Within r2SCAN meta-GGA, an O atom (bonded to 2 In, 1 Ga and 1 Zn; 3.62 Å from the defect) at interstitial H (charge +1; as a hydroxyl; nearest metals Zn at 2.5 Å, In at 2.6 Å, Ga at 2.9 Å, Zn at 2.9 Å and Zn at 3.1 Å) in amorphous InGaZnO₄ generated with a cooling rate of 3 K/ps (remark: such values missed their lab check; a learned potential made the glass; includes a lasting rearrangement of the glass) is found to have a ¹⁷O C_Q of 2.55 MHz and a quadrupolar asymmetry parameter ηQ of 0.60.